First-principles data

Heusler Co₂MnSi in #225, element: Co, temperature: 1200, vacancies: 2 by PET-OMat, by classical dynamics (remark: an upper limit) → log₁₀ Dtr of Co (or upper bound) at 1200 K for a vacancy fraction of 2% on its sublattice (universal-potential MD) -8.43 cm²/s